Computed values

non-crystalline In-Zn oxide of metal composition In:Zn = 5:1, O atom (bonded to 2 In and 2 Zn; 2.54 Å from the defect) at an O vacancy with one H 3.4 Å away (charge -1; as H on metal; the missing O was bonded to 3 In and 1 Zn; the metals nearest to the vacant site are In at 1.7 Å, In at 2.0 Å, In at 2.4 Å, In at 2.5 Å and Zn at 3.7 Å) by r2SCAN (remark: not checked against measurements; a learned potential made the glass; the structure isn't a minimum in HSE06; it may ionize in a larger cell; metals trap two of the electrons, and in HSE06 such forms are almost never as stable as charge +1; without the cell's charged background, about 0.2 eV higher per unit of positive charge; with the core hole its sign may differ) -> O 1s XPS binding energy shift (initial-state approximation) referenced to the mean of all O sites in the defect-free film 0.53 eV, initial-state O 1s core-level binding energy shift relative to the same atom in the defect-free structure 0.04 eV
amorphous In-Ga oxide (In:Ga = 1:5), O atom (bonded to 1 In and 2 Ga; 3.13 Å from the defect) at interstitial H (charge -1; as a hydroxyl; nearest metals Ga at 2.5 Å, In at 2.7 Å, Ga at 2.7 Å, Ga at 2.9 Å and Ga at 2.9 Å) by r2SCAN (remark: not checked against measurements; a learned potential made the glass; metals trap two of the electrons, and in HSE06 such forms are almost never as stable as charge +1; without the cell's charged background, about 0.2 eV higher per unit of positive charge; with the core hole its sign may differ) -> O 1s XPS binding energy shift (initial-state approximation) referenced to the mean of all O sites in the defect-free film 0.06 eV, initial-state O 1s core-level binding energy shift relative to the same atom in the defect-free structure -0.01 eV
non-crystalline Ga-Zn oxide of metal composition Ga:Zn = 5:1, O atom (bonded to 3 Ga; 2.40 Å from the defect) at an O vacancy (charge +2; the missing O was bonded to 3 Ga; nearest metals Ga at 1.9 Å, Ga at 2.6 Å, Ga at 2.8 Å, Ga at 3.0 Å and Ga at 3.0 Å) by r2SCAN (remark: not checked against measurements; a learned potential made the glass; includes a lasting rearrangement of the glass; without the cell's charged background, about 0.2 eV higher per unit of positive charge; with the core hole its sign may differ) -> O 1s XPS binding energy shift (initial-state approximation) referenced to the mean of all O sites in the defect-free film -0.03 eV, initial-state O 1s core-level binding energy shift relative to the same atom in the defect-free structure -0.01 eV
a-InGaZnO (In:Ga:Zn = 5:1:6), O atom (bonded to 3 In and 1 Zn; 3.48 Å from the defect) at interstitial H (charge -1; as a hydroxyl; nearest metals Zn at 2.6 Å, In at 2.7 Å, Ga at 2.8 Å, In at 2.9 Å and In at 2.9 Å) by r2SCAN (remark: not checked against measurements; a learned potential made the glass; it may ionize in a larger cell; metals trap two of the electrons, and in HSE06 such forms are almost never as stable as charge +1; without the cell's charged background, about 0.2 eV higher per unit of positive charge; with the core hole its sign may differ) -> O 1s XPS binding energy shift (initial-state approximation) referenced to the mean of all O sites in the defect-free film 0.50 eV, initial-state O 1s core-level binding energy shift relative to the same atom in the defect-free structure 0.54 eV